Simulation summary

Compound & Symmetry & Case & Method & Result \\
\hline
ScGe & P2_1/m, No. 11 & - & r2SCAN+SOC & average DOS within approximately ±0.4 eV of the Fermi level 0.473 states/eV per atom \\
Mg6CdZn2W3 & Fmmm, No. 69 & - & HSE06 & average DOS within approximately ±0.4 eV of the Fermi level 0.631 states/eV per atom \\
Al2RhRu2Ti & P2/m, No. 10 & - & r2SCAN & average DOS within approximately ±0.4 eV of the Fermi level 0.404 states/eV per atom \\
Al2Ga2Zn4CaLi & C222, No. 21 & - & r2SCAN+D3(BJ) & average DOS within approximately ±0.4 eV of the Fermi level 0.340 states/eV per atom \\
MoRh2Cu & I4/mmm & - & optB88-vdW & average DOS within approximately ±0.4 eV of the Fermi level 0.683 states/eV per atom \\
Mo2MgO4 & Fd-3m, No. 227 & at 9 GPa & r2SCAN+SOC & average DOS within approximately ±0.4 eV of the Fermi level 0.440 states/eV per atom \\
MoCr3W2 & Amm2, No. 38 & - & HSE06 & average DOS within approximately ±0.4 eV of the Fermi level 0.445 states/eV per atom; frequency of the highest optical mode at Γ in the computed cell 369.8 cm^-1; E_mix (ref. WCr2 and WMo2, both I4/mmm) 42.97 meV per atom \\
SnRh5 & Cmmm, No. 65 & - & r2SCAN+rVV10 & average DOS within approximately ±0.4 eV of the Fermi level 1.114 states/eV per atom \\
RbFrS4 & C2/m, No. 12 & - & HSE12s & average DOS within approximately ±0.4 eV of the Fermi level 0.309 states/eV per atom \\
Y2Ag3 & I4/mmm & - & r2SCAN+D3(BJ)-ATM+SOC & average DOS within approximately ±0.4 eV of the Fermi level 0.585 states/eV per atom \\
Nb8TeS3 & I4mm, No. 107 & - & HSE12s & average DOS within approximately ±0.4 eV of the Fermi level 0.489 states/eV per atom \\
GaNiFeMn & Imm2, No. 44 & - & SCAN+rVV10 & average DOS within approximately ±0.4 eV of the Fermi level 0.609 states/eV per atom; spin polarisation of the electronic states near the Fermi level 61.12 %; highest spin moment of any atom 3.201 Bohr magnetons \\
Ca6La3SrK2 & I4mm, No. 107 & - & HSE06 & average DOS within approximately ±0.4 eV of the Fermi level 1.010 states/eV per atom \\
Nb4Ti4Se3S & I4mm, No. 107 & - & vdW-DF-cx & average DOS within approximately ±0.4 eV of the Fermi level 0.664 states/eV per atom \\
Ta2WVS8 & Pmm2 & - & r2SCAN+rVV10 & average DOS within approximately ±0.4 eV of the Fermi level 0.302 states/eV per atom; spin polarisation of the electronic states near the Fermi level -14.08 %; highest spin moment of any atom 1.364 Bohr magnetons \\
HfTeSe & C2/m, No. 12 & - & PBEsol & average DOS within approximately ±0.4 eV of the Fermi level 0.186 states/eV per atom \\